Ca2TiO4 [P4122], +0.5% uniaxial strain along [001]
functional: PET-OMAD-S (machine-learned potential)
cell volume per atom: 13 Å³/atom

TaNb4Ru5 [P2/m]
functional: DFT-r2SCAN
cell volume per atom: 16 Å³/atom

In1 Mg1 Sb1 [R3m], -1.2% biaxial strain in the (0001) plane
functional: DFT-r2SCAN
cell volume per atom: 27 Å³/atom

Pt1 Si4 [Ccce]
functional: DFT-PBEsol
cell volume per atom: 15 Å³/atom

Cd2 Mg1 Te4 Zn1 [Pmm2]
functional: PET-OMAD-S (machine-learned potential)
cell volume per atom: 32 Å³/atom

Al1 Te6 Y3 [R-3]
functional: MACE-MPA-0 (machine-learned potential)
cell volume per atom: 33 Å³/atom

Pb5 S2 Se1 Te2 [I4mm], +1% biaxial strain in the (110) plane
functional: DFT-PBEsol
cell volume per atom: 30 Å³/atom

Al1 Pt1 V1 [P63/mmc], spins ferromagnetic
functional: optPBE-vdW
cell volume per atom: 15 Å³/atom